Calculated properties

Formula  Symmetry  Method  Remark  Result
triclinic BaGa₂SiSe₆  P1  r²SCAN+rVV10  -  average volume per atom 26.2 Å³/atom
MgCrO4  C2/m  DFT-r2SCAN  -  frequency of the highest polar LO mode 1087 cm-1
monoclinic BiRuO₄  Pc  r²SCAN and PBEsol+U  signs depend on the cell's orientation  piezoelectric tensor component e31 1.54 C/m²; piezoelectric tensor component e32 0.45 C/m²; piezoelectric tensor component e33 0.10 C/m²; piezoelectric tensor component e35 -0.84 C/m²
cubic Ni₂TaAl  Fm-3m  DFT-r2SCAN  -  position of the strongest Raman peak 130 cm-1